Compound  Method  Result
a-Ti₀.₅₀Si₀.₅₀/Si contact sample #8 with Si-site B in the film (site #7, neighbors 6 × Ti, 2 × Si)  a tunnelling model on r2SCAN (VASP, relaxed)  log10 of the contact resistivity in Ω cm² -8.77
S for Si in the film (site 12, with 7 Ti as neighbours) at a contact of amorphous Ti0.50Si0.50 on Si, sample 13  HSE06 with spin–orbit coupling  segregation energy from the bulk -2.88 eV; shift of the electron barrier 0.068 eV